Compound	Space group	Case	experiment	Method	Remark	Enthalpy of formation [eV atom⁻¹]
rhombohedral Ir1 O3 Ti1	R3c, No. 161	-	-	rSCAN	doubtful: it includes the strain energy of another functional's geometry	-1.8
La2NiTiO6	Fm-3m	-	-	DFT (PBE)	not the ground state; doubtful: it includes the strain energy of another functional's geometry	-2.8
tetragonal Ag1 Cl8 Cu1 Sc2	P-4, No. 81	-	-	DFT (PBE)	-	-1.5
monoclinic ordered Sn$_{0.125}$Ge$_{0.875}$Se	Cm, No. 8	-	-	DFT (LDA)	-	-0.2
tetragonal barium aluminum niobate	P4/mmm, No. 123	-	-	PW91	doubtful: it includes the strain energy of another functional's geometry	-2.9
hexagonal Mo1 Re1 Te4	P-6m2, No. 187	-	-	PW91	doubtful: it includes the strain energy of another functional's geometry	0.1
tetragonal O6 Sn1 Sr2 Ti1	I4/m, No. 87	-	-	DFT (PBE)	-	-2.7
monoclinic N4 Ta1 Ti2 Zr1	C2/m, No. 12	-	-	SevenNet-l3i5 (machine-learned potential)	-	-1.6
hexagonal C2 Hf1 Si1	P6$_3$mc, No. 186	-	-	AM05	doubtful: it includes the strain energy of another functional's geometry	0.0
IrNiCu	P3m1	-	-	DFT (LDA)	doubtful: it includes the strain energy of another functional's geometry	0.1
cubic Ge3 Mo1	Pm-3n, No. 223	-	-	PET-OMat-S (machine-learned potential)	-	0.3
hexagonal indium mononitride	P-6m2, No. 187	starting from the WC-type structure	InN (P63mc): formation enthalpy = -4.8 kcal/mol (298 K)	DFT (LDA)	-	0.4
hexagonal I1 Mn2 P1	P-6m2, No. 187	-	-	PET-OMat-S (machine-learned potential)	not the ground state	-0.1
hexagonal In1 Ni4 Si1	P-6m2, No. 187	-	-	revTPSS	doubtful: it includes the strain energy of another functional's geometry	-0.2
tetragonal Ba1 In4	I4/mmm, No. 139	-	-	DFT (PBE)	-	-0.4
tetragonal Fe1 Ni6 Pt1	P4/mmm, No. 123	-	-	DFT (PBE)	-	-0.1
orthorhombic ordered Ga$_{0.2}$Al$_{0.8}$Sb	Imm2, No. 44	-	-	DFT (PBEsol)	-	-0.1
orthorhombic ordered Zr$_{0.5}$Ti$_{0.5}$Si	Pmn2$_1$, No. 31	-	-	DFT (r2SCAN)	doubtful: it includes the strain energy of another functional's geometry	-0.9
tetragonal ordered Hf$_{0.25}$Zr$_{0.75}$Se$_2$	I-42m, No. 121	-	-	DFT (PBEsol)	doubtful: it includes the strain energy of another functional's geometry	-1.1
hexagonal Hf1 N2 W1	P-6m2, No. 187	-	-	DFT (LDA)	-	-1.5
tetragonal Ag1 In1 O4 Sr2	P4/mmm, No. 123	-	-	DFT (r2SCAN)	doubtful: it includes the strain energy of another functional's geometry	-2.0
cubic perovskite calcium titanium trioxide	-	-	CaTiO3 (perovskite, Pnma): formation enthalpy = -1658.5 kJ/mol (298 K)	DFT (PBEsol)	-	-3.2
Re<sub>2</sub>S<sub>3</sub>Te	P3m1, #156	-	-	revPBE	doubtful: it includes the strain energy of another functional's geometry	0.0
hexagonal Ru3 Si1 Sn1 Y1	P-6m2, No. 187	-	-	PET-OMat-S (machine-learned potential)	-	-0.3